Calculated properties

Within HSE06-D3(BJ)//r2SCAN+rVV10 with a CCSD(T) cluster correction, the reaction O-H* + InMe3 → O-InMe2* + CH4 (first ligand exchange) on α-cristobalite SiO₂(101) surface with OSiMe3 and OH densities of 2.4 and 2.4 nm⁻² (simulation cell of area 1.63 nm²) (remark: r2SCAN+rVV10 missed its lab check on barriers) is found to have an E_act (adsorbed reactants → TS) of 0.92 eV, an E(TS) − E(separated reactants) of 0.19 eV, a ΔE‡_rev (adsorbed products → TS) of 1.60 eV and an overall kinetic barrier (largest E_later − E_earlier over all pairs of states, counting desorption) of 0.92 eV.